With r2SCAN+rVV10, we obtain for a neutral Mn vacancy (V_Mn) in Sc₂MnAgC (space group P4/mmm, #123) (30-atom supercell, referenced to the pure elements) (remark: not the ground state) a formation energy of 2.63 eV.

Calculations on a neutral vanadium vacancy (Vac_V) (site 3 of 7) in V₁₃Mo₃ (space group Amm2, #38) (supercell size: 32 atoms, chemical potential limit: Mo-rich) with r2SCAN+rVV10 yield a formation energy of 3.00 eV.

Calculations on a neutral Ru-on-Ta antisite (Ru_Ta) in Ta₂W₂Ru (space group I4/mmm, #139) (25-atom supercell, referenced to the pure elements) with r2SCAN yield a formation energy of 1.28 eV.

With r2SCAN, we obtain for a neutral As vacancy (V_As) in Y₈As₃Te₄Se (space group R3̄m, #166) (32-atom supercell, referenced to the pure elements) a formation energy of 4.55 eV.

With r2SCAN, we obtain for a neutral O interstitial defect (Oᵢ) in Ca₄MgAg₃ (space group P4/mmm, #123) (32-atom supercell, referenced to the pure elements) a formation energy of -5.10 eV.

Calculations on a neutral S vacancy (V_S) (4-fold site) in picotpaulite (Fe₂TlS₃) (24-atom supercell, referenced to the pure elements) with PET-OMat-S (machine-learned potential) yield a formation energy of 3.01 eV.

Calculations on a neutral C interstitial defect (Cᵢ) in Pt₅Cu (space group P4/mmm, #123) (supercell size: 24 atoms, chemical potential limit: Pt-rich) with r2SCAN+D3(BJ) yield a formation energy of 1.98 eV.

With PBEsol, we obtain for a neutral O interstitial defect (Oᵢ) in Na₃Ba₃SbBi₂ (space group P31m, #157) (27-atom supercell, referenced to the pure elements) a formation energy of -2.44 eV.

With SOGGA, we obtain for a neutral Pt vacancy (V_Pt) (next to 2 Hf, 8 Pt and 2 Sc) in ScHfPt₆ (space group P4/mmm, #123) (32-atom supercell, referenced to the pure elements) (remark: doubtful: it includes the strain energy of another functional's geometry) a formation energy of 2.67 eV.

Calculations on a neutral N interstitial defect (Nᵢ) in Hf₄TiCrC₄ (space group C2/m, #12) (30-atom supercell, referenced to the pure elements) with r2SCAN+SOC (remark: doubtful: it includes the strain energy of another functional's geometry) yield a formation energy of -3.39 eV.

Calculations on a neutral Sb interstitial (Sbᵢ) in SrPdSb (space group P6₃/mmc, #194) (24-atom supercell, referenced to the pure elements) with SCAN+rVV10 (remark: doubtful: it includes the strain energy of another functional's geometry) yield a formation energy of 0.77 eV.

With r2SCAN+SOC, we obtain for a neutral Zn vacancy (V_Zn) (12-fold site) in LaPt₄Zn₆ (space group P6̄m2, #187) (33-atom supercell, referenced to the pure elements) (remark: doubtful: it includes the strain energy of another functional's geometry) a formation energy of 1.68 eV.